{"formula": "Si5Ge", "sg": "P21", "xc": "Tersoff (force field)", "enthalpy of mixing ΔH_mix with respect to pure P43212 germanium and P43212 silicon [meV per atom]": 15.74}
{"formula": "SiGe2", "sg": "C2221", "xc": "Tersoff (force field)", "enthalpy of mixing ΔH_mix with respect to pure P43212 germanium and P43212 silicon [meV per atom]": 18.47}